First-principles data

Formula; System; Functional; Remark; Result
vapor-phase exchange reaction of NbBr5 with SiH3N(CH3)2 yielding Nb(N(CH3)2)Br4 and SiH3Br; -; r²SCAN-D4//ωB97X-D3(BJ); not checked against measurements; activation enthalpy at 298 K (from separated reactants, singlet path) 34.5 kJ/mol
gas-phase reaction Ta(OtBu)5 → Ta(OH)(OtBu)4 + Me2C=CH2; -; PBE0-D3(BJ)//ωB97M-V; not checked against measurements; activation enthalpy at 298 K (one step) 198.9 kJ/mol
the gas-phase reaction Ti(NEtMe)4 + H2S → Ti(NEtMe)3(SH) + HNEtMe; -; PBE0-D3(BJ); "not checked against measurements; a lower saddle may have been missed; the barrier from the reactants' complex may be much higher"; "activation enthalpy at 298 K (one step, from separated reactants) -5.4 kJ/mol; activation entropy at 298 K and 1 bar (one step, from separated reactants) -168 J/(mol K)"
gas-phase silylation SiHCl3 + SiHCl3 → SiHCl2SiCl3 + HCl; -; CCSD(T)//ωB97X-D3(BJ); not checked against measurements; activation enthalpy at 298 K (from separated reactants, singlet path) 287.4 kJ/mol
gas-phase reaction ZnMe2 + H2S → ZnMe(SH) + CH4; -; ωB97M(2)//PBE0-D3(BJ); "not checked against measurements; the barrier from the reactants' complex may be much higher"; activation enthalpy at 298 K (one step, from separated reactants) 86.1 kJ/mol
the gas-phase reaction Ge(tBu)Cl3 → GeHCl3 + Me2C=CH2; -; PBE0-D3(BJ); not checked against measurements; "activation enthalpy at 298 K (one step) 349.7 kJ/mol; activation entropy at 298 K and 1 bar (one step) 1 J/(mol K)"
gas-phase reaction Ru(C2H5)Cp(CO)2 + cyclo[NHSiH2NHSiH2] → Ru(cyclo[NSiH2NHSiH2])Cp(CO)2 + C2H6; "second reactant: a molecular model of a silazane ring of two Si; surface modeled: silicon nitride"; r²SCAN-D4//ωB97X-D3(BJ); "not checked against measurements; a structure keeps a stray imaginary mode"; activation enthalpy at 298 K (from separated reactants, singlet path) 191.2 kJ/mol
SiF4 + AlCl3 → SiClF3 + AlCl2F (gas-phase ligand exchange); -; ωB97M-V//ωB97X-D3(BJ); "not checked against measurements; the saddle lies below the separated products"; activation enthalpy at 298 K (from separated reactants, singlet path) 19.4 kJ/mol
gas-phase silylation SiH(N(CH3)2)3 + SiH4 → CH3N(CH3)SiH(SiH3)N(CH3)CH3 + HN(CH3)2; -; ωB97M-V//ωB97X-D3(BJ); not checked against measurements; activation enthalpy at 298 K (from separated reactants, singlet path) 181.4 kJ/mol
gas-phase reaction HiPr-amd → CH3CH(CH3)NHC(CH3)NH + CH3CHCH2; HiPr-amd: N,N'-diisopropylacetamidine; optB88-vdW//PBE0-D3(BJ); the same calculation in ωB97M-V missed its lab check on main-group barriers; activation enthalpy at 298 K (one step) 239.8 kJ/mol
the gas-phase reaction IrCp(CO)2 + NH3 → Ir(NH2)(CO)2 + CpH; -; CCSD(T)//PBE0-D3(BJ); "not checked against measurements; the saddle lies below the separated products; the barrier from the reactants' complex may be much higher"; activation enthalpy at 298 K (one step, from separated reactants) 119.5 kJ/mol
gas-phase reaction Si(CH3)3(N(CH3)2) + Si(OOH)(OSiH3)3 → Si(CH3)3(OOSi(OSiH3)3) + HN(CH3)2; "second reactant: a molecular model of a hydroperoxide; surface modeled: silica"; PBE0-D3(BJ)//ωB97X-D3(BJ); "not checked against measurements; part of the path wasn't followed, so the barrier may be higher"; activation enthalpy at 298 K (from separated reactants, singlet path) 0.2 kJ/mol
the gas-phase reaction Cu(thd)2 + HF → CuF(thd) + Hthd; thd: 2,2,6,6-tetramethyl-3,5-heptanedionato; ωB97M(2)//ωB97M-V; "not checked against measurements; the saddle lies below the separated products; the barrier from the reactants' complex may be much higher"; activation enthalpy at 298 K (one step, from separated reactants) 16.4 kJ/mol
gas-phase reaction Ru(tmm)(CO)2 + HOSiH2OSiH2OH → RuH(OSiH2OSiH2OH)(tmm)(CO)2; "second reactant: a molecular model of a pair of neighbouring silanols; surface modeled: silica; tmm: trimethylenemethane"; PBE0-D3(BJ)//ωB97X-D3(BJ); "not checked against measurements; the saddle lies below the product; a proton relay through the neighboring OH wasn't searched, and can be far lower"; activation enthalpy at 298 K (from separated reactants, singlet path) 66.8 kJ/mol
the gas-phase ligand exchange SiH(CH3)3 + AlH3 → SiH2(CH3)2 + AlH2(CH3); -; PBE0-D3(BJ)//ωB97X-D3(BJ); not checked against measurements; activation enthalpy at 298 K (from separated reactants, singlet path) 64.0 kJ/mol
gas-phase reaction Pt(MeCp)Me3 + HF → Pt(MeCp)Me2F + CH4; -; ωB97M(2)//PBE0-D3(BJ); "not checked against measurements; the barrier from the reactants' complex may be much higher"; activation enthalpy at 298 K (one step, from separated reactants) 158.1 kJ/mol